First-principles data

Compound & Case & Method & Remark & Result \\
\hline
V_C near the interface in SiO2/4H-SiC model 3, with SiO2 on both polar faces & Si-coordinated site (CN = 4) in 4H-SiC, d = 1.2 Å from interface 1, (0001) Si face in contact with SiO2 & HISS & one site in one model; not converged with the cell's size; the same calculation in HSE06 missed its lab check & effective correlation energy U (negative for negative-U behavior), charge state -1 0.08 eV \\
O vacancy close to the In0.5Ga0.5As(110)/Al2O3 interface & 0.3 Å into the amorphous Al2O3 from interface 1, the upper (110) face of In0.5Ga0.5As against Al2O3, at a site bonded to 2 Al + 1 Ga & r2SCAN & one site in one model; includes a wider rearrangement of the stack; the carrier is trapped on other atoms nearby; not converged with the cell's size; a lower structure may be missing; the same calculation in HSE06 missed its lab check & effective correlation energy U (negative for negative-U behavior), charge state +1 0.28 eV \\
Ga vacancy near the interface of a HfO2 layer on a GaAs(110) substrate & interface 2 (lower GaAs (110) vs HfO2), 5.0 Å into GaAs, site with 4 As bonds & TASK & one site in one model; the defect moves or rebonds away from this site; the same calculation in HSE06 missed its lab check & effective correlation energy U (negative for negative-U behavior), charge state +2 -0.56 eV; effective correlation energy U (negative for negative-U behavior), charge state +1 1.41 eV \\
O2 molecule at an interstitial site in amorphous InGaZnO with an In:Ga:Zn ratio of 1:3:2 & void-adjacent site where it sits as triplet O2 in charge state 0, neither O bonded to a metal & HSE06 (relaxed in HSE06) & a learned potential made the glass; not checked against measurements, and a related check on crystals missed; one site in one model & effective Hubbard correlation energy U of the defect 0.39 eV \\
O vacancy near the interface of HfO2/SiO2 on the Si(001) substrate & in amorphous HfO2, 0.9 Å away from interface 3, which is the second interface between SiO2 and HfO2, with 2 bonds to Hf and 1 to Si & r2SCAN & one site in one model; includes a wider rearrangement of the stack; its rebonding leaves an atom further out short of a bond; not converged with the cell's size; a lower structure may be missing; the same calculation in HSE06 missed its lab check & effective correlation energy U (negative for negative-U behavior), charge state +1 -2.04 eV \\
oxygen interstitial close to the amorphous La2O3/amorphous SiO2 interface & site 2.7 Å deep on the a-La2O3 side of interface 1, coordination 2 La + 1 O for q = 0, 3 La + 1 Si for q = -2 & HISS & one site in one model; includes a wider rearrangement of the stack; the defect moves or rebonds away from this site; not converged with the cell's size; the same calculation in HSE06 missed its lab check & effective correlation energy U (negative for negative-U behavior), charge state -1 -0.58 eV \\
V_As near the Al2O3/GaAs(001) interface (Ga-terminated GaAs) & interface 1 (Al2O3 on the upper cation-terminated (001) face of GaAs), 4.7 Å into GaAs, bonded to 4 Ga & HISS & one site in one model; the defect moves or rebonds away from this site; the same calculation in HSE06 missed its lab check & effective correlation energy U (negative for negative-U behavior), charge state -1 0.36 eV; effective correlation energy U (negative for negative-U behavior), charge state -2 -0.57 eV \\
Ge on Hf's site near the interface of monoclinic HfO2(001) on amorphous SiO2 & interface 2 + 0.5 Å into m-HfO2, 7 oxygen neighbours & HSE06 & one site in one model; includes a wider rearrangement of the stack; involves a charge at which the stack's own anions bond to each other; this method missed its lab check & effective correlation energy U (negative for negative-U behavior), charge state +1 -1.15 eV \\
substitutional As on an In site near the HfO2/InAs(001) interface with In-terminated InAs & 3.5 Å into the InAs from interface 2, the lower cation-terminated (001) face of InAs against HfO2, at a site bonded to 4 As & TASK & one site in one model; the same calculation in HSE06 missed its lab check & effective correlation energy U (negative for negative-U behavior), charge state +1 0.25 eV \\
V_Si near the SiO2/Si(111) interface & 1.9 Å from interface 1 into the Si, bonded to 4 Si atoms & HISS & one site in one model; a nearby site is lower; a lower state of another sort isn't counted; the same calculation in HSE06 missed its lab check & effective correlation energy U (negative for negative-U behavior), charge state +1 0.56 eV; effective correlation energy U (negative for negative-U behavior), charge state 0 0.72 eV \\
interstitial H in the near-interface region of the Al2O3/In-terminated InAs(001) system & 2.0 Å into the InAs from interface 2, the lower cation-terminated (001) face of InAs against Al2O3, bonded to 1 As at charge +1, bonded to 1 In at charge -1 & TASK & one site in one model; includes a wider rearrangement of the stack; not converged with the cell's size; the same calculation in HSE06 missed its lab check & effective correlation energy U (negative for negative-U behavior), charge state 0 -1.18 eV \\
interstitial H near the amorphous SiO2/β-Ga2O3(010) interface & z = 1.6 Å into a-SiO2 (z = 0 at interface 2), nearest bonded atoms 1 O at q = +1 and 1 Ga at q = -1 & r2SCAN & one site in one model; includes a wider rearrangement of the stack; the H stays a proton, with its electrons on the stack's own atoms; its depth differs with its charge; the same calculation in HSE06 missed its lab check & effective correlation energy U (negative for negative-U behavior), charge state 0 -2.02 eV \\